r2SCAN+rVV10 gives the reaction HfCl4 → HfCl3* + Cl* (dissociative adsorption) on adsorbate-free Co(0001) (slab model with a 0.84 nm² lateral cell) a transition-state interatomic distance of the Hf–Cl bond broken in the reaction of 2.62 Å and a lower bound on ν_imag at the transition state of 38 cm⁻¹. r²SCAN gives an O atom (neighbours Ga at 1.83 Å (which has 4 O), Zn at 1.88 Å (4 O), Zn at 1.92 Å (3 O); 2.6 Å from the defect) at interstitial H (charge 0; as H on metal; nearest metals Zn at 1.7 Å, Zn at 1.8 Å, Ga at 3.1 Å, Zn at 3.4 Å and Ga at 3.6 Å) in amorphous InGaZnO4 of low density (5.53 g/cm³) (remark: a learned potential made the glass; the structure isn't a minimum in HSE06; this form is never the stable one in HSE06) a one-third of the trace of the ¹⁷O hyperfine tensor of -24.4 MHz, a principal value of A(¹⁷O) with the smallest magnitude of -9.3 MHz, a ¹⁷O hyperfine principal value (intermediate in magnitude) of -9.4 MHz and a principal ¹⁷O hyperfine coupling constant of largest magnitude of -54.4 MHz. RPBE//rev-vdW-DF2 gives the surface reaction SiHF2_ads → SiF2_ads + H_ads on single-crystal Ir(211) (remark: the saddle is mainly another motion than the bond's breaking) an intrinsic activation energy of the surface step, from the adsorbed reactant of 0.01 eV. HSE06 predicts that one F atom replacing one O atom in amorphous In-Ga-Zn oxide (In:Ga:Zn atomic ratio 2:1:2) (site-averaged value) (remark: a learned potential made the glass; not checked against measurements) has an energy change on filling the oxygen vacancy from ½F2 (charge +2 before and +1 after, Fermi level at the conduction band edge, negative if favourable) of -4.39 eV.